Compound & Case & Method & Remark & Result \\
\hline
a-SiO$_2$ slab with 4.1 surface OH per nm² & reaction O-H* + Ru(C6H6)(chd) → O-Ru(C6H6)(chd·H)* (Ru(C6H6)(chd) = (benzene)(1,3-cyclohexadiene)ruthenium), 1.45 nm² supercell, gas pressure 10 Pa & transition-state theory on rev-vdW-DF2//r2SCAN+rVV10 & this method missed its lab check on sticking probabilities; a lower path may exist; one patch of a glass that a learned potential made; the slab has a lower form & E$_a$(from adsorbed state, 250 °C) in the Arrhenius rate law 0.61 eV; common logarithm of the forward reaction rate coefficient (per second, from the adsorbed state) at 250 °C 6.7; log10 of the reverse rate constant in s⁻¹ at 250 °C 5.3; log10 of the forward rate per site in s⁻¹ at 250 °C, ignoring the reverse reaction 0.9 \\
β-Si$_3$N$_4$(0001) surface terminated with 6.0 OH nm⁻² and 6.0 NH nm⁻² & reaction O-H* + Ru(EtCp)2 → O-Ru(EtCp)* + EtCpH (Ru(EtCp)2 = bis(ethylcyclopentadienyl)ruthenium) at a full inhibitor layer of bis(dimethylamino)dimethylsilane (bound by SiMe2(NMe2)2 + H* → SiC4H12N* + C2H7N; 2.0 per nm²), 1.50 nm² supercell, gas pressure 10 Pa & transition-state theory on HSE06-D3(BJ)//r2SCAN+rVV10 & not checked against measurements; from a constrained structure, not a true saddle; the slab has a lower form; with estimated vibrations & E$_a$(from adsorbed state, 250 °C) in the Arrhenius rate law 4.42 eV; common logarithm of the forward reaction rate coefficient (per second, from the adsorbed state) at 250 °C -29.4; log10 of the reactive sticking probability at 250 °C -42.3 \\